First-principles data

HSE06 hybrid DFT gives a neutral Ni monovacancy in W$_{3}$Ni$_{2}$N [P4$_{1}$32] (24-atom simulation cell) a density of states within about 0.4 eV of the Fermi level of 0.413 states/eV per atom.
mBEEF predicts that Pb substituting for In (site 5 of 7) in In7P6Sb [Cm] (1 in 21) has a calculated gap between filled and empty levels of 0.000 eV.
v2-sregTM predicts that the (010) face of CaMg$_{2}$Ir [Cmcm] (slab thickness = 10.2 Å) (remark: doubtful) has a density of states within about 0.2 eV of the Fermi level of 0.508 states/eV per atom.
HSE06 hybrid DFT gives neutral interstitial H in Pd$_{5}$Sn [R32] (24-atom simulation cell) a density of states within about 0.4 eV of the Fermi level of 0.398 states/eV per atom.
GGA-PBEsol gives the (110) face of CsRbBr$_{2}$F$_{2}$ [I4mm] (slab thickness = 11.8 Å) an electron affinity of 3.1 eV.
HSE06 hybrid DFT predicts that BaInSnH [P3m1] has a calculated band gap of 0.9 eV.
r²SCAN+D3(BJ)-ATM predicts that a substitutional Tl impurity at the Al site (12-fold site) in Au$_{7}$Al$_{5}$ [C2/m] (1-in-15 replacement) has a substitution energy of 1.5 eV.
GGA-PBEsol gives Cd substituting for Au in Au2ZnGa2 [P63/mmc] (1 in 12) a density of states within about 0.4 eV of the Fermi level of 0.349 states/eV per atom.
r2SCAN meta-GGA gives a substitutional Sr impurity at the Y site in YSc$_{2}$In$_{3}$N$_{6}$ [P4/mmm] (1-in-4 replacement) (remark: doubtful: the moment doesn't fit the electron count, so bands are partly filled on this k-mesh) a net spin moment of the cell of 0.538 μB and a largest spin moment on one atom of 0.061 μB.
PET-OMat-S (machine-learned potential) gives Ti$_{3}$MnPd$_{4}$ [P4/mmm] an elastic constant C44 of 38.55 GPa, a Poisson's ratio (Hill average) of 0.393, a longitudinal speed of sound in a polycrystal of 4.870 km/s, a transverse speed of sound in a polycrystal of 2.047 km/s and an elastic Debye temperature of 279.1 K.
r²SCAN+rVV10 predicts that cotunnite-type ZrO$_{2}$ has an onset of strong absorption (10 per μm) of 5.046 eV, a reflectance at 589 nm of 17.67 %, a refractive index at 589 nm of 2.450, an extinction coefficient at 589 nm of 0.000, a refractive index at 193 nm of 3.278 and an extinction coefficient at 193 nm of 1.093. Experiment gives ZrO2 (phase not stated) a refractive index of 2.05 (at 525 nm, approximate, for 500-550 nm).
DFT-LDA gives an ultrathin sheet of AsNbO$_{4}$ [P$\bar{1}$] (1 ML) a mean electron effective mass of 2.13 m_e.
LAK gives Mg$_{6}$TeSe$_{5}$ [C2/m] an energy of mixing from MgSe and MgTe in the Fm-3m structure of 21.59 meV/atom.
HSE06 hybrid DFT gives ZrRuNiIn [F$\bar{4}$3m] a density of states within about 0.4 eV of the Fermi level of 0.545 states/eV per atom.
HSE06 hybrid DFT gives neutral interstitial H in L12 CrPd$_{3}$ (32-atom simulation cell) a net spin moment of the cell of 0.000 μB and a largest spin moment on one atom of 3.735 μB.
r²SCAN+rVV10 gives the (100) face of Ag$_{2}$TeI$_{4}$ [I4/m] (slab thickness = 12.0 Å) an ionization energy of 6.3 eV.